Simulation summary

At the r2SCAN+rVV10 level, Rb3ScNp2Te6 (rubidium scandium neptunium telluride) (No. 12) shows an energy above the convex hull of 11 meV/atom, a cohesion energy of 4.06 eV atom⁻¹ and a ρ_calc of 5.75 g/cm3.

According to r²SCAN, intermetallic Fe6RhPt5 (No. 71) has an electronic DOS at the Fermi energy of 0.73 per eV per atom.

According to r²SCAN, intermetallic Pt2AuGa (No. 123) (remark: metallic, and in good metals electrons carry most of the heat) has a K/G of 2.95, a longitudinal wave velocity of 4.14 km s⁻¹, a transverse speed of sound of 2.00 km s⁻¹, an average sound velocity of 2.25 km s⁻¹, a Debye temperature of 268 K and a glass limit of κ_lat of 0.73 W/(m·K).

At the r²SCAN level, AgTiWO6 (silver titanium tungsten oxide) (No. 15) shows a minimum W–O interatomic distance of 1.89 Å, a minimum Ti–O interatomic distance of 1.90 Å and a minimum Ag–O interatomic distance of 2.16 Å.